First-principles data

alpha-quartz SiO2 (space group P3221), Se on O's site, in its lowest form at each charge
functional: HSE06
remark: the supercell may bias an open shell's anisotropy; not checked against measurements
change in formation energy at a hydrostatic volume change of -1.5% (charge +1, Fermi level at the valence band top): 60 meV
change in formation energy at a hydrostatic volume change of +1.5% (charge +1, Fermi level at the valence band top): -52 meV
change in formation energy at -2% biaxial strain in the (001) plane (charge +1, Fermi level at the valence band top): 154 meV
change in formation energy at +2% biaxial strain in the (001) plane (charge +1, Fermi level at the valence band top): -105 meV
change in formation energy at -1% strain under uniaxial stress along [100] in the most favourable orientation (charge +1, Fermi level at the valence band top): 18 meV
change in formation energy at +1% strain under uniaxial stress along [100] in the most favourable orientation (charge +1, Fermi level at the valence band top): -54 meV

amorphous InGaZnO4 of low density (5.53 g/cm³), Zn atom (bonded to 4 O; 2.50 Å from the defect) at interstitial H (charge +1; as a hydroxyl; nearest metals Ga at 2.3 Å, Ga at 2.3 Å, Zn at 2.5 Å, In at 2.9 Å and In at 3.0 Å)
functional: HSE06 on r2SCAN geometries
remark: such values missed their lab check; a learned potential made the glass; includes a lasting rearrangement of the glass
quadrupole coupling C_Q of ⁶⁷Zn: 15.2 MHz